Relaxed structures from a DFT study of these cases:
- Mo(C6H6)2 adsorbed on TiN(111), with a full layer of O in the places of the next N, and H on one O in three
- the reaction Mo(C6H6)2 → Mo(C6H6)* + C6H6 on TiN(111), with a full layer of O in the places of the next N, and H on one O in three
- the reaction O-H* + Mo(C6H6)2 → O-Mo(C6H6)(C6H6·H)* on TiN(111), with a full layer of O in the places of the next N, and H on one O in three

They can include metastable forms and reference structures, such as a clean host or a free molecule. Learned potentials proposed many of the starting structures, and made any amorphous part.

A slab (C6H10MoN36O24Ti48), relaxed in r2SCAN+rVV10 with the first 48 atoms held:
125
Lattice="10.3475 0 0 -5.1737 8.9612 0 0 0 30" pbc="T T F"
O 1.725 0 6
O 6.898 0 6
O -0.862 1.494 6
O 4.311 1.494 6
O 1.725 2.987 6
O 6.898 2.987 6
O -0.862 4.481 6
O 4.311 4.481 6
O -3.449 5.974 6
O 1.725 5.974 6
O -0.862 7.468 6
O 4.312 7.468 6
Ti 3.449 0 6.95
Ti 8.623 0 6.95
Ti 0.862 1.494 6.95
Ti 6.036 1.494 6.95
Ti -1.725 2.987 6.95
Ti 3.449 2.987 6.95
Ti 0.862 4.481 6.95
Ti 6.036 4.481 6.95
Ti -1.725 5.974 6.95
Ti 3.449 5.974 6.95
Ti -4.311 7.468 6.95
Ti 0.862 7.468 6.95
N 0 0 8.169
N 5.174 0 8.169
N 2.587 1.494 8.169
N 7.761 1.494 8.169
N 0 2.987 8.169
N 5.174 2.987 8.169
N -2.587 4.481 8.169
N 2.587 4.481 8.169
N 0 5.974 8.169
N 5.174 5.974 8.169
N -2.587 7.468 8.169
N 2.587 7.468 8.169
Ti 1.725 0 9.389
Ti 6.898 0 9.389
Ti -0.862 1.494 9.389
Ti 4.311 1.494 9.389
Ti 1.725 2.987 9.389
Ti 6.898 2.987 9.389
Ti -0.862 4.481 9.389
Ti 4.311 4.481 9.389
Ti -3.449 5.974 9.389
Ti 1.725 5.974 9.389
Ti -0.862 7.468 9.389
Ti 4.312 7.468 9.389
N 0.86 1.497 10.612
N 6.03 1.497 10.612
N -1.72 2.987 10.612
N 3.453 2.985 10.615
N 0.861 4.478 10.611
N 6.035 4.474 10.61
N -1.728 5.977 10.615
N 3.447 5.974 10.613
N -4.305 7.464 10.612
N 0.864 7.466 10.613
N -1.73 8.957 10.61
N 3.446 8.956 10.612
Ti 2.577 1.486 11.841
Ti 7.752 1.496 11.822
Ti 2.586 4.477 11.838
Ti 7.759 4.469 11.841
Ti -0.003 5.971 11.839
Ti 5.173 5.965 11.827
Ti 2.582 7.46 11.844
Ti -5.167 8.955 11.822
Ti -0.008 8.956 11.826
Ti 0.003 2.993 11.851
Ti 5.18 2.988 11.862
Ti -2.59 7.474 11.862
N -0.86 1.498 13.047
N 4.321 1.501 13.071
N 1.712 2.991 13.069
N 6.883 2.987 13.072
N -0.852 4.472 13.07
N 4.318 4.469 13.07
N -3.447 5.986 13.072
N 1.727 5.978 13.072
N -0.876 7.468 13.07
N 4.3 7.462 13.051
N -3.441 8.948 13.072
N 1.725 8.948 13.051
Ti 8.654 0.053 14.21
Ti 0.92 1.437 14.224
Ti 6.086 1.432 14.243
Ti 8.545 3.009 14.225
Ti 3.491 5.902 14.241
Ti 0.778 7.468 14.24
Ti 5.958 7.481 14.244
Ti 3.503 0.073 14.259
Ti 3.366 2.991 14.253
Ti 0.899 4.545 14.273
Ti 6.071 4.564 14.259
Ti -1.68 5.904 14.252
O -0.002 0.007 15.342
O 5.184 -0.001 15.273
O 2.589 1.492 15.273
O 7.767 1.495 15.339
O 2.587 4.487 15.278
O 7.758 4.481 15.273
O 0.005 5.978 15.278
O 5.168 5.983 15.273
O -0.011 2.968 15.364
O 5.173 2.986 15.382
O -2.587 7.467 15.382
O 2.593 7.481 15.431
H -0.101 2.788 16.316
H 5.164 2.973 16.345
H -2.593 7.45 16.344
H 2.485 7.299 16.385
Mo 8.83 0.357 16.845
H 7.821 2.74 18.246
H 1.043 0.285 18.3
H -0.016 2.563 18.302
C -0.633 1.672 18.352
C 8.286 1.776 18.416
C -0.026 0.376 18.452
C 7.479 0.619 18.599
H 6.4 0.69 18.559
H 4.81 7.19 18.608
C 4.355 8.171 18.615
C 2.927 8.295 18.634
H 2.313 7.404 18.706

A slab (C6H10MoN36O24Ti48), relaxed in r2SCAN+rVV10 with the first 48 atoms held:
125
Lattice="10.3475 0 0 -5.1737 8.9612 0 0 0 30" pbc="T T F"
O 1.725 0 6
O 6.898 0 6
O -0.862 1.494 6
O 4.312 1.494 6
O 1.725 2.987 6
O 6.898 2.987 6
O -0.862 4.481 6
O 4.312 4.481 6
O -3.449 5.974 6
O 1.725 5.974 6
O -0.862 7.468 6
O 4.312 7.468 6
Ti 3.449 0 6.95
Ti 8.623 0 6.95
Ti 0.862 1.494 6.95
Ti 6.036 1.494 6.95
Ti -1.725 2.987 6.95
Ti 3.449 2.987 6.95
Ti 0.862 4.481 6.95
Ti 6.036 4.481 6.95
Ti -1.725 5.974 6.95
Ti 3.449 5.974 6.95
Ti -4.312 7.468 6.95
Ti 0.862 7.468 6.95
N 0 0 8.169
N 5.174 0 8.169
N 2.587 1.494 8.169
N 7.761 1.494 8.169
N 0 2.987 8.169
N 5.174 2.987 8.169
N -2.587 4.481 8.169
N 2.587 4.481 8.169
N 0 5.974 8.169
N 5.174 5.974 8.169
N -2.587 7.468 8.169
N 2.587 7.468 8.169
Ti 1.725 0 9.389
Ti 6.898 0 9.389
Ti -0.862 1.494 9.389
Ti 4.312 1.494 9.389
Ti 1.725 2.987 9.389
Ti 6.898 2.987 9.389
Ti -0.862 4.481 9.389
Ti 4.312 4.481 9.389
Ti -3.449 5.974 9.389
Ti 1.725 5.974 9.389
Ti -0.862 7.468 9.389
Ti 4.312 7.468 9.389
N 0.86 1.498 10.612
N 6.03 1.498 10.612
N -1.72 2.987 10.612
N 3.453 2.985 10.615
N 0.861 4.478 10.611
N 6.035 4.474 10.61
N -1.728 5.977 10.615
N 3.447 5.974 10.613
N -4.305 7.464 10.612
N 0.864 7.466 10.613
N -1.73 8.957 10.61
N 3.447 8.957 10.612
Ti 2.578 1.486 11.841
Ti 7.752 1.496 11.822
Ti 2.586 4.477 11.839
Ti 7.759 4.469 11.841
Ti -0.003 5.971 11.839
Ti 5.173 5.965 11.827
Ti 2.583 7.46 11.844
Ti -5.167 8.955 11.822
Ti -0.008 8.957 11.827
Ti 0.004 2.994 11.851
Ti 5.18 2.988 11.862
Ti -2.59 7.474 11.862
N -0.859 1.498 13.047
N 4.321 1.502 13.072
N 1.712 2.992 13.069
N 6.883 2.988 13.072
N -0.852 4.472 13.069
N 4.318 4.469 13.07
N -3.447 5.986 13.072
N 1.727 5.978 13.072
N -0.875 7.468 13.07
N 4.3 7.462 13.051
N -3.441 8.948 13.072
N 1.725 8.948 13.051
Ti 8.654 0.053 14.21
Ti 0.92 1.437 14.225
Ti 6.086 1.432 14.243
Ti 8.545 3.009 14.225
Ti 3.492 5.902 14.24
Ti 0.778 7.468 14.24
Ti 5.958 7.48 14.244
Ti 3.504 0.073 14.259
Ti 3.366 2.991 14.252
Ti 0.899 4.545 14.273
Ti 6.072 4.564 14.259
Ti -1.679 5.904 14.252
O -0.002 0.008 15.341
O 5.185 -0.001 15.273
O 2.589 1.492 15.273
O 7.768 1.496 15.341
O 2.588 4.487 15.278
O 7.758 4.482 15.273
O 0.006 5.978 15.278
O 5.168 5.983 15.273
O -0.011 2.968 15.364
O 5.173 2.987 15.382
O -2.587 7.467 15.382
O 2.594 7.48 15.43
H -0.112 2.792 16.315
H 5.162 2.971 16.345
H -2.592 7.45 16.344
H 2.487 7.294 16.384
Mo 8.829 0.356 16.844
H 1.055 0.458 18.275
H -0.165 2.656 18.301
H 7.668 2.654 18.28
C -0.017 0.472 18.434
C -0.715 1.723 18.35
C 8.201 1.725 18.436
H 6.398 0.51 18.593
C 7.48 0.514 18.61
H 4.973 7.268 18.592
C 3.019 8.235 18.633
C 4.45 8.214 18.607
H 2.471 7.302 18.705

A slab (C12H16MoN36O24Ti48, net moment 0.7 μB), relaxed in r2SCAN+rVV10 with the first 48 atoms held:
137
Lattice="10.3475 0 0 -5.1737 8.9612 0 0 0 30" pbc="T T F"
O 1.725 0 6
O 6.898 0 6
O -0.862 1.494 6
O 4.311 1.494 6
O 1.725 2.987 6
O 6.898 2.987 6
O -0.862 4.481 6
O 4.311 4.481 6
O -3.449 5.974 6
O 1.725 5.974 6
O -0.862 7.468 6
O 4.312 7.468 6
Ti 3.449 0 6.95
Ti 8.623 0 6.95
Ti 0.862 1.494 6.95
Ti 6.036 1.494 6.95
Ti -1.725 2.987 6.95
Ti 3.449 2.987 6.95
Ti 0.862 4.481 6.95
Ti 6.036 4.481 6.95
Ti -1.725 5.974 6.95
Ti 3.449 5.974 6.95
Ti -4.311 7.468 6.95
Ti 0.862 7.468 6.95
N 0 0 8.169
N 5.174 0 8.169
N 2.587 1.494 8.169
N 7.761 1.494 8.169
N 0 2.987 8.169
N 5.174 2.987 8.169
N -2.587 4.481 8.169
N 2.587 4.481 8.169
N 0 5.974 8.169
N 5.174 5.974 8.169
N -2.587 7.468 8.169
N 2.587 7.468 8.169
Ti 1.725 0 9.389
Ti 6.898 0 9.389
Ti -0.862 1.494 9.389
Ti 4.311 1.494 9.389
Ti 1.725 2.987 9.389
Ti 6.898 2.987 9.389
Ti -0.862 4.481 9.389
Ti 4.311 4.481 9.389
Ti -3.449 5.974 9.389
Ti 1.725 5.974 9.389
Ti -0.862 7.468 9.389
Ti 4.312 7.468 9.389
N 0.86 1.497 10.61
N 6.035 1.496 10.615
N -1.723 2.984 10.615
N 3.457 2.988 10.611
N 0.857 4.476 10.612
N 6.034 4.475 10.611
N -1.728 5.973 10.614
N 3.445 5.98 10.613
N -4.307 7.469 10.612
N 0.865 7.466 10.613
N -1.722 8.956 10.613
N 3.444 8.958 10.614
Ti 10.341 0.003 11.835
Ti 2.584 1.493 11.821
Ti 7.758 1.494 11.837
Ti 2.582 4.478 11.829
Ti 7.755 4.47 11.847
Ti -0.001 5.978 11.832
Ti 5.175 5.972 11.822
Ti -2.582 7.463 11.849
Ti 0.008 8.958 11.845
Ti -0.001 2.985 11.859
Ti 5.182 2.984 11.864
Ti 2.583 7.474 11.863
N -0.86 1.5 13.065
N 4.317 1.501 13.065
N 1.708 2.988 13.06
N 6.888 2.983 13.074
N -0.858 4.466 13.071
N 4.315 4.474 13.061
N -3.442 5.983 13.064
N 1.727 5.982 13.069
N -0.877 7.464 13.072
N 4.299 7.463 13.061
N -3.435 8.951 13.058
N 1.731 8.951 13.074
Ti 8.66 0.049 14.234
Ti 0.912 1.427 14.226
Ti 6.07 1.433 14.232
Ti 3.358 2.987 14.229
Ti 8.555 2.984 14.239
Ti 6.073 4.554 14.238
Ti 3.488 5.897 14.249
Ti 5.957 7.462 14.229
Ti 3.5 0.072 14.253
Ti 0.903 4.55 14.253
Ti -1.686 5.898 14.25
Ti 0.776 7.462 14.25
O -5.148 8.959 15.229
O 2.585 1.491 15.274
O 5.138 3.007 15.341
O 2.587 4.476 15.272
O 7.755 4.475 15.285
O -0.003 5.968 15.279
O 5.173 5.982 15.276
O 0.004 8.96 15.294
O 0.003 2.98 15.38
O -2.59 7.468 15.38
O 2.578 7.456 15.375
O 7.772 1.471 15.484
H -0.034 2.958 16.344
H 5.043 3.064 16.3
H -2.59 7.459 16.341
H 2.541 7.525 16.338
H 7.083 3.376 16.975
H 5.647 1.234 17.145
H 4.759 7.736 17.186
H 0.773 0.942 17.367
Mo 8.128 1.173 17.529
C 6.61 3.064 17.909
C 4.423 8.47 17.908
C -0.076 0.747 18.011
C 5.811 1.898 17.998
H 2.68 7.308 18.548
C 3.217 8.246 18.64
C -0.581 1.771 18.869
H -0.086 2.732 18.931
H 7.177 4.906 18.863
C 6.592 3.999 18.961
C 5.028 1.69 19.149
H 4.4 0.809 19.207
C 7.958 0.262 19.583
C 8.646 1.485 19.705
H 7.04 0.11 20.131
C 5.822 3.775 20.08
C 5.04 2.609 20.176
H 8.233 2.263 20.33
H 5.798 4.506 20.88
H 4.422 2.448 21.052

A slab (C12H16MoN36O24Ti48), relaxed in r2SCAN+rVV10 with the first 48 atoms held:
137
Lattice="10.3475 0 0 -5.1737 8.9612 0 0 0 30" pbc="T T F"
O 1.725 0 6
O 6.898 0 6
O -0.862 1.494 6
O 4.311 1.494 6
O 1.725 2.987 6
O 6.898 2.987 6
O -0.862 4.481 6
O 4.311 4.481 6
O -3.449 5.974 6
O 1.725 5.974 6
O -0.862 7.468 6
O 4.312 7.468 6
Ti 3.449 0 6.95
Ti 8.623 0 6.95
Ti 0.862 1.494 6.95
Ti 6.036 1.494 6.95
Ti -1.725 2.987 6.95
Ti 3.449 2.987 6.95
Ti 0.862 4.481 6.95
Ti 6.036 4.481 6.95
Ti -1.725 5.974 6.95
Ti 3.449 5.974 6.95
Ti -4.311 7.468 6.95
Ti 0.862 7.468 6.95
N 0 0 8.169
N 5.174 0 8.169
N 2.587 1.494 8.169
N 7.761 1.494 8.169
N 0 2.987 8.169
N 5.174 2.987 8.169
N -2.587 4.481 8.169
N 2.587 4.481 8.169
N 0 5.974 8.169
N 5.174 5.974 8.169
N -2.587 7.468 8.169
N 2.587 7.468 8.169
Ti 1.725 0 9.389
Ti 6.898 0 9.389
Ti -0.862 1.494 9.389
Ti 4.311 1.494 9.389
Ti 1.725 2.987 9.389
Ti 6.898 2.987 9.389
Ti -0.862 4.481 9.389
Ti 4.311 4.481 9.389
Ti -3.449 5.974 9.389
Ti 1.725 5.974 9.389
Ti -0.862 7.468 9.389
Ti 4.312 7.468 9.389
N 0.858 1.496 10.609
N 6.035 1.498 10.615
N -1.723 2.985 10.615
N 3.456 2.986 10.613
N 0.86 4.472 10.61
N 6.032 4.476 10.613
N -1.73 5.973 10.612
N 3.448 5.979 10.612
N -4.312 7.469 10.613
N 0.866 7.467 10.611
N -1.725 8.956 10.611
N 3.445 8.96 10.614
Ti -0.004 0.006 11.845
Ti 5.179 0.001 11.834
Ti 2.581 1.49 11.819
Ti 7.758 1.492 11.838
Ti 2.588 4.483 11.831
Ti 7.755 4.476 11.838
Ti 0 5.971 11.819
Ti 5.175 5.97 11.832
Ti -2.593 7.464 11.845
Ti -0.004 2.981 11.861
Ti 5.178 2.985 11.863
Ti 2.586 7.467 11.853
N -0.861 1.501 13.07
N 4.323 1.503 13.068
N 1.717 2.984 13.06
N 6.882 2.979 13.078
N -0.858 4.469 13.062
N 4.316 4.473 13.071
N -3.446 5.984 13.069
N 1.733 5.984 13.059
N -0.879 7.455 13.054
N 4.295 7.468 13.07
N -3.445 8.947 13.061
N 1.727 8.956 13.068
Ti 3.479 0.065 14.226
Ti 8.65 0.062 14.24
Ti 0.907 1.421 14.236
Ti 3.361 2.989 14.25
Ti 8.557 2.983 14.227
Ti 0.906 4.553 14.234
Ti 0.782 7.453 14.223
Ti 5.953 7.468 14.249
Ti 6.073 1.426 14.28
Ti 6.073 4.553 14.251
Ti -1.688 5.89 14.25
Ti 3.488 5.903 14.258
O -0.025 8.92 15.223
O 0.001 0.001 15.275
O 2.593 1.484 15.27
O 0.035 3.002 15.339
O 2.582 4.48 15.269
O 7.757 4.473 15.286
O -0.003 5.97 15.268
O 5.171 5.977 15.275
O 5.163 3.008 15.372
O -2.586 7.464 15.378
O 2.575 7.471 15.38
O 7.771 1.501 15.457
H 0.103 3.032 16.303
H 5.265 2.969 16.336
H -2.588 7.472 16.34
H 2.547 7.552 16.344
H 9.649 1.098 16.99
H -1.814 3.418 17.149
H 4.265 0.976 17.159
H 0.404 7.838 17.407
Mo 7.244 1.375 17.515
C 5.071 0.929 17.879
C -0.674 1.693 17.905
C -1.275 2.968 17.99
C 0.645 8.697 18.025
H 4.898 3.027 18.47
C 5.456 2.104 18.591
H 0.656 0.288 18.841
C 0.179 1.257 18.931
C 1.764 8.659 18.907
H 2.357 7.757 19.002
C -1.012 3.778 19.107
H -1.458 4.765 19.162
C 6.527 2.043 19.526
C 7.252 0.844 19.693
C 0.432 2.068 20.018
H 6.842 2.938 20.046
C -0.172 3.333 20.108
H 8.136 0.84 20.316
H 1.113 1.74 20.795
H 0.045 3.974 20.954
